Calculated properties

transition-state theory on rev-vdW-DF2//r2SCAN+rVV10 (no better than guessing on published processes) run on bare β-Mo2N(001) versus amorphous SiO2 with 4.1 OH per nm², initial uptake of HfCl4 with no inhibitor, p_precursor = 10 Pa (remark: this method missed its lab check on sticking probabilities; first steps on ideal surfaces, not a film's selectivity; one patch of a glass that a learned potential made; the slab has a lower form; this approach missed its lab check on selectivity; uptake on Mo2N(001) may be too high) finished: log10 of the uptake rate on Mo2N(001) over that on SiO2 (150 °C) = 0.1, log10 of the uptake rate on Mo2N(001) over that on SiO2 (250 °C) = 0.4, log10 of the uptake rate on Mo2N(001) over that on SiO2 (350 °C) = 1